Calculated properties

iridium(IV) selenide (Pnma, no. 62), geometry optimized with r2SCAN by r2SCAN0 → theoretical least direct gap 1.71 eV
NaIn(TeO3)2 (Pbca, no. 61) by HSE06, corrected for spin-orbit coupling → theoretical least direct gap 4.35 eV
Th3P4-type trizirconium tetranitride, geometry optimized with r2SCAN by G0W0 from r2SCAN, plus r2SCAN's shift by spin-orbit coupling → theoretical least direct gap 1.45 eV [observed: band gap 1.6 eV (cubic (c-Zr3N4))]
strontium indium oxide (Pnma, no. 62), geometry optimized with r2SCAN by evGW0 → theoretical least direct gap 4.09 eV [observed: band gap 3.6 eV (tunnel structure)]